{"formula": "pristine Rh(111)", "case": "ordered monolayer of the thiol C11H22S (R-SH → RS* + ½ H2, R = undec-10-enyl)", "xc": "BEEF-vdW on rev-vdW-DF2 geometries", "remark": "this kind of calculation missed its lab check", "packing density with the lowest energy per molecule (out of 4.02, 4.6 and 5.36) [molecules/nm²]": 4.02}
{"formula": "germanium", "sg": "Fd-3m", "case": "Co interstitial at the (111) ISF, charge +1", "xc": "r2SCAN meta-GGA", "Bader charge of Co (on the lowest site in the fault) [e]": 0.20, "distance from Co to its nearest atom (on the lowest site in the fault) [Å]": 2.316, "Bader charge of Co (far from the fault) [e]": 0.37, "distance from Co to its nearest atom (far from the fault) [Å]": 2.521}
{"formula": "wurtzite aluminum nitride", "sg": "P63mc", "case": "Hf_Al-Sc_Al, charge -1, spin 1, about Cs symmetry, nucleus: Sc with 4 N at 2.09 to 2.15 Å, part of the defect, 2.79 Å from the atom with the most spin", "xc": "r2SCAN on HSE06 geometries", "remark": "not checked against measurements", "quadrupole coupling eQVzz/h of ⁴⁵Sc [MHz]": -17.6}
{"formula": "first intermediate in the aqueous cleavage of the Si-O bond of SiF3-OAl(OH)2(H2O) (a cluster model of a silicate of Al) by water", "case": "3 further explicit waters, in pure water, associative path; at this point: adduct", "xc": "B3LYP-D4/C-PCM", "Si-O distance (bond to the leaving group) [Å]": 1.616}
{"formula": "MoTe2 (2H polytype, P63/mmc) containing 5.4×10²⁰ Ru atoms per cm³ on 4.17% of its Mo lattice sites", "case": "bulk layered crystal, periodic array of neutral dopants, at the undoped r2SCAN+rVV10 lattice, site symmetry mm2, no spin-orbit coupling", "xc": "TASK on r2SCAN+rVV10 geometries", "remark": "not checked against measurements; another form is close in energy, and other methods may prefer it; other states lie between the host-like edges", "calculated change in the band gap on doping (between the host-like band edges) [eV]": 0.032}
{"formula": "Ir(cyclo[C(CH2)CHCHCHCH]) adsorbed on Ir(100)", "xc": "optB88-vdW//rev-vdW-DF2", "remark": "the same calculation in rev-vdW-DF2 missed its lab check; an adsorbate's ring lies on the surface, and has nearly left its metal", "formation energy (against Ir(s), CH4(g) and H2(g)) [eV]": 4.40}
{"formula": "pristine W(110)", "case": "F atom (in CF; bonded to C) of reacted CF3 (split into CF (on W) and 2 × F (on W)), coverage 0.88 per nm²", "xc": "RPBE ΔSCF on r2SCAN+rVV10 geometries", "remark": "not checked against measurements; other products may be lower", "core-level F 1s binding-energy shift (relative to F bonded to H in gaseous HF, after adding the adsorbate-free surface's work function) [eV]": -4.50}
{"formula": "α-quartz SiO2(10-10) with a vicinal silanol density of 7.6 nm⁻²", "case": "etch step (*O)3Si(OH) + H2O(g) → (*O)2Si(OH)2 + *OH (H2O breaking the Si-O back bond, with a neighbouring group of the surface as the proton's relay), 1.31 nm² cell", "xc": "RPBE//r2SCAN+rVV10", "remark": "not checked against measurements", "adsorption energy before reaction (negative if bound) [eV]": -0.26, "reaction energy (from the separated reactants to the product) [eV]": 2.18, "reaction energy (from the separated reactants to the product, at the best site found) [eV]": 0.33}
{"formula": "rutile tin dioxide", "sg": "P42/mnm", "case": "Al_Sn-Sb_Sn, charge +1, spin 1/2, about C1 symmetry, nucleus: Sn with 6 O at 2.06 to 2.10 Å, 4.85 Å from the atom with the most spin", "xc": "HSE06 hybrid DFT", "remark": "the isotropic part lacks core polarization", "principal ¹¹⁹Sn hyperfine value (smallest in size) [MHz]": 12.7, "principal ¹¹⁹Sn hyperfine value (middle in size) [MHz]": 14.8, "principal ¹¹⁹Sn hyperfine value (largest in size) [MHz]": 14.9}
{"formula": "4H-silicon carbide", "sg": "P63mc", "case": "Hg_Si center, 4H polytype, charge 0, spin 1, on the hexagonal site of Si, about Cs symmetry, nucleus: C with 4 Si at 1.88 to 1.89 Å, 2.88 Å from the atom with the most spin, mean of 2 alike", "xc": "HSE06 hybrid DFT", "principal ¹³C hyperfine value (smallest in size) [MHz]": 4.80, "principal ¹³C hyperfine value (middle in size) [MHz]": 4.88, "principal ¹³C hyperfine value (largest in size) [MHz]": 12.3, "core-polarization part of the isotropic ¹³C hyperfine coupling [MHz]": -2.59}
{"formula": "one added water molecule (whole or as two hydroxyls) in amorphous InGaZnO4 of low density (5.53 g/cm³)", "xc": "DD-PBE0", "remark": "a learned potential made the glass; not checked against measurements, and a related check on crystals missed", "standard deviation over sites beside voids of the energy as two hydroxyls less that as the whole molecule [eV]": 0.39}
{"formula": "(2×2)-O/Ru(0001), 0.25 ML in hcp hollow sites", "case": "band of the C-H stretch of CH bonded to two C and two Ru (one mode per cell) at the reacting site after the step RuCp2 → C10H9Ru* + H* (RuCp2 dissociates at a C-H bond of a ring), 1.0 nm² cell", "xc": "rev-vdW-DF2", "remark": "such values missed their lab check in r2SCAN+rVV10; the product may have lower forms", "harmonic wavenumber [cm-1]": 2983}
{"formula": "gas-phase oxidative addition Ru(acac)2(CO) + N2H4 → Ru(acac)2(NH2)2(CO)", "case": "acac: acetylacetonate", "xc": "PBE0-D3(BJ)//ωB97X-D3(BJ)", "remark": "the same calculation in ωB97M-V missed its lab check on transition metals' reaction enthalpies; a species has a lower, rearranged form", "reaction enthalpy at 298 K [kJ/mol]": -4.5}
{"formula": "Al3GaP4", "sg": "P-43m", "case": "W_Al center, an ordered alloy", "xc": "HSE06 hybrid DFT", "zero phonon line (hole capture at charge 0) [eV]": 1.42, "relaxation energy (hole capture at charge 0) [eV]": 0.12, "emission peak if radiative (hole capture at charge 0) [eV]": 1.30, "emission width at 300 K (hole capture at charge 0) [eV]": 0.18}
{"formula": "monoclinic hafnia", "case": "Ba_Hf-C_O, charge +1, spin 1/2, on the O site with 3 Hf at a mean 2.08 Å, about C1 symmetry, nucleus: Hf with 6 O at 2.07 to 2.22 Å and 1 C at 2.37 Å, 2.37 Å from the atom with the most spin", "xc": "r2SCAN on HSE06 geometries", "remark": "this charge is never the stable one; the isotropic part lacks core polarization", "isotropic ¹⁷⁷Hf hyperfine coupling a [MHz]": -21.7, "axial ¹⁷⁷Hf hyperfine coupling b (A∥ = a + 2b) [MHz]": 1.71}
{"formula": "2-atom rhenium cluster supported on β-Si3N4(10-10) bearing 4.5 NH2 and 4.5 NH per square nanometre", "case": "lowest flat-lying form", "xc": "r2SCAN+rVV10", "remark": "may include a change of the surface itself; the flat form isn't level", "shortest Re-Re distance within the cluster [Å]": 2.12, "shortest distance to a surface N atom [Å]": 2.23, "net Bader charge on the cluster [e]": -0.04, "net Hirshfeld spin moment on the cluster [μB]": 1.7, "adhesion energy against the free cluster frozen in this shape (positive if bound) [eV]": 2.45}
{"formula": "wurtzite zinc oxide", "case": "S_O center, charge +1, spin 1/2, about C1 symmetry, nucleus: Zn with 3 O at 1.93 to 1.94 Å and 1 S at 2.28 Å, 2.28 Å from the atom with the most spin, the higher in isotropic coupling's size of 2 such", "xc": "DD-PBE0 on HSE06 geometries", "remark": "this charge is never the stable one; not fully relaxed; probably depends on the cell's size; sensitive to the k-mesh", "quadrupole coupling eQVzz/h of ⁶⁷Zn [MHz]": 26.5, "net spin on the atom (in its Voronoi cell) [electrons]": 0.032}
{"formula": "HfZrO4", "sg": "Pc", "case": "C on O's site next to Sr on Hf's site, an ordered alloy, in its lowest form at each charge", "xc": "r2SCAN meta-GGA", "remark": "not checked against measurements", "relaxation volume (charge -1, Fermi level at the valence band top) [Å³]": 17.1, "relaxation volume (charge -1, Fermi level at the conduction band bottom) [Å³]": 15.0}
{"formula": "perovskite (KTaO3)_8 containing 1 substitutional Nb at Ta positions", "case": "stress-free, space group R3m, pseudocubic axes a ≤ b ≤ c", "xc": "r2SCAN+rVV10", "remark": "not checked against measurements", "lattice constant a [Å]": 3.984, "lattice constant b [Å]": 3.984, "lattice constant c [Å]": 3.984, "volume per formula unit [Å³]": 63.21, "mean bond angle at the anions that join octahedra [degrees]": 178.6}
{"formula": "amorphous indium-gallium oxide (2:1 In:Ga)", "case": "O atom (neighbours Ga at 1.92 Å (which has 4 O), Ga at 2.02 Å (4 O), In at 2.32 Å (6 O), In at 2.41 Å (7 O); 2.63 Å from the defect) at an O vacancy with one H 4.4 Å away (charge +1; as H on metal; the missing O was bonded to 1 In and 2 Ga; the metals nearest to the vacant site are Ga at 2.1 Å, Ga at 2.5 Å, In at 2.7 Å, In at 3.1 Å and Ga at 3.2 Å)", "xc": "LAK ΔSCF on r2SCAN geometries", "remark": "not checked against measurements; a learned potential made the glass; without the cell's charged background, about 0.2 eV higher per unit of positive charge", "core-level O 1s binding-energy shift (relative to its element's mean in the defect-free film) [eV]": 0.16}
{"formula": "MgO", "sg": "Fm-3m", "case": "Al on Mg's site, charge +1", "xc": "r2SCAN + T-matrix", "remark": "not checked against measurements; the defect's scattering is probably a little low; a charged defect's resonance can depend on the cell's size", "lowest resonant phonon-scattering frequency (sharp or broad, from the scattering phase shifts) [THz]": 10}
{"formula": "amorphous gallium-zinc oxide (1:1 Ga:Zn)", "case": "Zn atom (bonded to 4 O; 2.78 Å from the defect) at interstitial H (charge -1; as a hydroxyl; nearest metals Zn at 2.6 Å, Ga at 2.6 Å, Zn at 2.7 Å, Zn at 2.8 Å and Ga at 2.9 Å)", "xc": "r2SCAN meta-GGA", "remark": "such values missed their lab check; a learned potential made the glass; metals trap two of the electrons; the sign means little, as η is near 1", "quadrupole coupling C_Q of ⁶⁷Zn [MHz]": 28.7, "field-gradient asymmetry η": 0.91}
{"formula": "amorphous In-Ga-Zn oxide (In:Ga:Zn = 1:3:2)", "case": "Ga atom (with a share of the trapped electrons; neighbours O at 1.81, 1.93 and 1.99 Å; nearest metal Ga at 2.66 Å; 1.48 Å from the defect) at an O vacancy (charge 0; the missing O was bonded to 2 Ga and 1 Zn; nearest metals Ga at 1.5 Å, Ga at 1.5 Å, Zn at 2.0 Å, Ga at 2.9 Å and Zn at 3.5 Å)", "xc": "LAK ΔSCF on r2SCAN geometries", "remark": "not checked against measurements; a learned potential made the glass", "core-level Ga 2p binding-energy shift (relative to its element's mean in the defect-free film) [eV]": -0.02}
{"formula": "monoclinic zirconium dioxide", "case": "Ge_Zr-Hf_Zr, charge -1, spin 1/2, about C1 symmetry, nucleus: Zr with 7 O at 2.04 to 2.28 Å, 3.65 Å from the atom with the most spin", "xc": "PBEsol on HSE06 geometries", "remark": "this charge is never the stable one; the isotropic part lacks core polarization", "axial ⁹¹Zr hyperfine coupling b (A∥ = a + 2b) [MHz]": -1.56}
{"formula": "a-InGaZnO (In:Ga:Zn = 5:1:6)", "case": "Ga atom (neighbours O at 1.85, 1.86 and 1.93 Å; H at 1.58 Å; nearest metal In at 3.05 Å; 1.58 Å from the defect) at an O vacancy holding one H (charge +1; as H on metal; the missing O was bonded to 2 In and 1 Ga; nearest metals Ga at 1.8 Å, In at 2.5 Å, In at 2.5 Å, Zn at 3.2 Å and In at 3.6 Å)", "xc": "LAK ΔSCF on r2SCAN geometries", "remark": "not checked against measurements; a learned potential made the glass; without the cell's charged background, about 0.2 eV higher per unit of positive charge", "core-level Ga 2p binding-energy shift (relative to its element's mean in the defect-free film) [eV]": 0.14}
{"formula": "GaN(10-10) surface carrying 18.3 adsorbed hydrogen atoms per nm², with no adsorbates beforehand", "case": "removal of one surface atom as NH3(g), 0.99 nm² cell", "xc": "rev-vdW-DF2//r2SCAN+rVV10", "remark": "not checked against measurements; a rebuilt layer, which a real surface needn't reach; an upper bound", "removal energy (at the easiest site found, with any ligands taken from the surface) [eV]": 2.02}
{"formula": "the first transition state in the aqueous cleavage of the Si-N bond of Si(NH2)(OH)2-NH2 (a cluster model of silicon nitride) by HF2⁻ with NH4⁺", "case": "3 further explicit waters, etchant at 1 mol/L, its parts already together, associative path; at this point: Si-F forms", "xc": "B3LYP-D4/C-PCM", "Si-N distance (bond to the leaving group) [Å]": 1.866, "magnitude of the imaginary frequency [cm-1]": 103, "Si-F distance (forming bond) [Å]": 2.470, "angle between the forming bond and the bond to the leaving group [degrees]": 174}
{"formula": "interstitial O near the interface of amorphous La2O3 on amorphous SiO2", "case": "2.7 Å into the amorphous La2O3 from interface 1, bonded to 2 La + 1 O at charge 0, bonded to 3 La + 1 Si at charge -2", "xc": "HSE06 hybrid DFT", "remark": "one site in one model; includes a wider rearrangement of the stack; the defect moves or rebonds away from this site; not converged with the cell's size; this method missed its lab check", "effective correlation energy U (charge -1) [eV]": -0.72}
{"formula": "rutile titanium dioxide", "case": "Os_Ti center, net spin 2 μB at charge +2 and 3 μB at charge +1", "xc": "r2SCAN meta-GGA", "remark": "depends on the cell's size; the host also self-traps holes; such barriers missed their lab check, and real ones can be far lower", "Marcus capture barrier (hole capture at charge +1) [eV]": 0.01}
{"formula": "cubic SrTiO3 (Pm-3m) with F on 4.17% of the O sites (2.1×10²¹ cm⁻³)", "case": "periodic array of neutral dopants, at the undoped r2SCAN lattice", "xc": "r2SCAN meta-GGA", "remark": "not checked against measurements; forms that distort the whole host were lower", "change from spin-orbit coupling in the Fermi level's depth in the band (undoped host with as many electrons in rigid bands) [eV]": 0.010}
{"formula": "gas-phase dissociation Te(NH2)(NEt2)⁺ → Te(NEt2)⁺ + NH2", "xc": "ωB97M-V//ωB97X-D3(BJ)", "remark": "not checked against measurements; a ground state's spin is unsure; spin-contaminated; the ion is at best metastable", "dissociation energy at 0 K [eV]": 2.45}
{"formula": "water-solvated [Ce(HPO4)(H2PO4)(H2O)4] complex", "case": "pentagonal bipyramidal, doublet, ligand bound by 3 phosphoryl O, protonated at phosphoryl O ×3; ligand, in any protonation state: phosphate", "xc": "B3LYP-D4/C-PCM with 12 explicit outer waters", "mean bond length from Ce to the ligand's phosphoryl O [Å]": 2.469, "mean bond length from Ce to water [Å]": 2.570, "number of hydrogen bonds donated to the outer waters": 7, "number of hydrogen bonds accepted from the outer waters": 8}